RPBE + Boltzmann transport gives YCoSi2 (Cmcm) (remark: the same calculation in r2SCAN missed its lab check) an electron mean free path λ along a at 295 K, from the ρλ product and the phonon-limited resistivity of 5.03 nm, a b-axis electron mean free path at 295 K, ρλ/ρph of 4.13 nm, an EMFP at 295 K, ∥ c (ρλ product / phonon-limited resistivity) of 5.07 nm, an a-axis electron mean free path at 295 K (current-weighted average) of 5.59 nm, a b-axis electron mean free path at 295 K (current-weighted average) of 4.34 nm and a current-weighted electron mean free path along the c axis at 295 K of 5.51 nm.